With HSE06 ΔSCF on r²SCAN+rVV10 geometries, we obtain for a surface Cu atom (bonded to O, and to C of the adsorbate; 0.6 Å below the adsorbate-free surface's top heavy atom) beside reacted Hf(MeCp)2Me(OMe) (split into C13H17HfO (on O) and CH3 (on Cu)) on clean Cu2O(111) surface (coverage 0.81 per nm²) (remark: its lab check passed, but had no case like this; another termination may be more stable; the surface is metastable, as it has a lower form; includes a rearrangement of the slab; other products may be lower; less sure for a transition metal in a compound) a ΔBE(Cu 2p3/2) vs. the substrate peak of -0.04 eV.